{"compound": "ZrVCr4", "space_group": "F-43m", "method": "HSE03", "polycrystalline longitudinal sound velocity [km/s]": 6.552, "isotropic aggregate V_S [km/s]": 2.889, "θ_D from elastic constants [K]": 408.8}
{"compound": "Cs₅FH₄", "space_group": "R-3m, no. 166", "method": "DFT (r2SCAN)", "reciprocal of the direction-averaged inverse hole effective mass [m_0]": 1.217}
{"compound": "silver thallium bismuth oxide (Ag₃TlBi₂O₆)", "space_group": "C2/m, no. 12", "method": "hybrid DFT (HSE06)", "reciprocal of the direction-averaged inverse hole effective mass [m_0]": 1.665, "maximum zone-centre vibrational frequency of the computational cell [cm-1]": 552.4}
{"compound": "titanium tantalum oxide (TiTaO₄)", "space_group": "I4₁md, no. 109", "method": "DFT (PBEsol)", "E_f [eV atom⁻¹]": -2.9}